Calculations on ordered Ge0.5Si0.5O2 in P2, #3 with DFT (PBE) yield an average Ge-site bond length (4 nearest neighbors) of 1.754 Å.
With DFT (PBE), we obtain for GeSi5 in P2/m, #10 an average Ge-site bond length (4 nearest neighbors) of 2.424 Å.